In3GaN4 (P-43m) by DFT-PBEsol => energy relative to the composition-weighted average of InN and GaN in their F-43m forms 30.23 meV per atom
InGaN2 (P-4m2) by GFN1-xTB (tight binding) => energy relative to the composition-weighted average of InN and GaN in their F-43m forms -63.44 meV per atom